orthorhombic intermetallic AgAuIn$_{4}$ (Pmma, No. 51)
functional: MACE-MPA-0 (machine-learned potential)
volume: 24 Å³/atom

orthorhombic HfZr$_{3}$Mo$_{2}$Si$_{4}$ (hafnium zirconium molybdenum silicide) (Amm2, No. 38)
functional: HSE12
calculated band gap: 0.0 eV

hexagonal MgTa$_{2}$B$_{6}$ (magnesium tantalum boride) (P6/mmm, No. 191)
functional: PBEsol
density of states within about 0.2 eV of the Fermi level: 0.147 states/eV per atom
shear modulus (Hill average): 242.7 GPa
Young's modulus (Hill average): 558.9 GPa
elastic constant C11: 628.7 GPa
elastic constant C12: 87.35 GPa
elastic constant C13: 124.6 GPa

orthorhombic intermetallic Sn$_{4}$Co$_{2}$PdNi (Amm2, No. 38)
functional: PBEsol
density of states within about 0.2 eV of the Fermi level: 0.596 states/eV per atom

AuH (P63mc)
functional: optB88-vdW
remark: without LO-TO splitting
highest zone-center phonon: 921 cm-1

triclinic Na$_{8}$Mo$_{2}$N$_{4}$SO$_{3}$ (P1, No. 1)
functional: HSE06
calculated smallest direct gap: 3.529 eV

FeCoPt2Ni2 (P-6m2), at 4 GPa
functional: r²SCAN
volume: 12 Å³/atom

tetragonal intermetallic WZnAl$_{2}$ (I$\bar{4}$m2, No. 119)
functional: vdW-DF-cx
density of states within about 0.2 eV of the Fermi level: 0.133 states/eV per atom
energy relative to the I4/mmm structure: 34.03 meV/atom